When NiP2O7 (space group P-1) is calculated with r2SCAN+U, the formation energy from the elements is -1.82 eV atom⁻¹. When YBiTe (space group I4/mmm) is calculated with r2SCAN+rVV10, the formation energy from the elements is -1.19 eV atom⁻¹. When Sc5Rh6Ga (space group Immm) is calculated with r2SCAN, the formation energy from the elements is -1.04 eV atom⁻¹. When C5H11N2O5P (space group P-1) is calculated with r2SCAN+rVV10, the formation energy from the elements is -0.75 eV atom⁻¹. We ran r2SCAN on Ba6Au3Sb (space group P21/m) and found that its formation energy from the elements is -0.78 eV atom⁻¹. When tetragonal CrB (space group I41/amd) is calculated with r2SCAN, the formation energy from the elements is -0.42 eV atom⁻¹. When CrB (orthorhombic, Cmcm) is measured, the formation enthalpy is -75.4 kJ/mol. When KFeZrSe3 (space group P21/m) is calculated with r2SCAN+rVV10, the formation energy from the elements is -1.26 eV atom⁻¹. We ran r2SCAN+rVV10 on C16H16N2O5S (space group P-1) and found that its formation energy from the elements is -0.27 eV atom⁻¹. When MnIn2Zr2Se6 (space group C2/m) is calculated with r2SCAN+rVV10, the formation energy from the elements is -1.10 eV atom⁻¹. We ran r2SCAN on CaPd2Sn (space group Pmmn) and found that its formation energy from the elements is -0.75 eV atom⁻¹. When ErCu(TeO3)2Cl (space group P21/c) is calculated with r2SCAN+U, the formation energy from the elements is -1.82 eV atom⁻¹. When CoZnGa4 (space group Ibam) is calculated with r2SCAN, the formation energy from the elements is -0.05 eV atom⁻¹. We ran r2SCAN on Y2CuGa3 (space group Fmmm) and found that its formation energy from the elements is -0.68 eV atom⁻¹. When CdScPuO6 (space group P-31c) is calculated with r2SCAN, the formation energy from the elements is -2.50 eV atom⁻¹. We ran r2SCAN on CdCrPuO6 (space group P-31c) and found that its formation energy from the elements is -2.14 eV atom⁻¹. When Sc2ZnIn (space group Fm-3m) is calculated with r2SCAN, the formation energy from the elements is -0.46 eV atom⁻¹.